DFT results

According to optB86b-vdW on r2SCAN geometries, Ni migration by the vacancy mechanism in Ru [P63/mmc] (on Ru's site, paired with a vacancy of Ru) (remark: the same calculation in r2SCAN missed its lab check on differences between solutes) has an activation energy of diffusion with equilibrium vacancies of 4.81 eV and an activation energy for diffusion with a frozen-in vacancy concentration of 1.88 eV. According to PBEsol on r2SCAN geometries, vacancy-mediated migration of Ru in Ti<sub>2</sub>CN [#141] (ordered alloy, substitutional on the Ti site, paired with a Ti vacancy) (remark: the same calculation in r2SCAN missed its lab check; diffusion in real samples may be far faster) has an equilibrium-vacancy diffusion activation energy with μ_Ti set to bulk Ti of 9.99 eV.